| Crystal | Case | Functional | Remark | Log10 of the uptake rate on W(110) over that on SiO2 (150 °C) | Log10 of the uptake rate on W(110) over that on SiO2 (250 °C) | Log10 of the uptake rate on W(110) over that on SiO2 (350 °C) |
|---|---|---|---|---|---|---|
| bare W(110) versus amorphous SiO2 with 4.1 OH per nm² | initial uptake of methoxo(methyl)bis(methylcyclopentadienyl)hafnium after the inhibitor bis(dimethylamino)dimethylsilane (100 Pa; a full layer wherever it stays), precursor at 10 Pa | transition-state theory on r2SCAN+rVV10 (no better than guessing on published processes) | this method missed its lab check on sticking probabilities; first steps on ideal surfaces, not a film's selectivity; one patch of a glass that a learned potential made; the reference surface relaxed to a lower form; the slab has a lower form; this approach missed its lab check on selectivity; uptake on SiO2 may be too high; uptake on W(110) may be too high | 1.8 | 1.0 | 0.5 |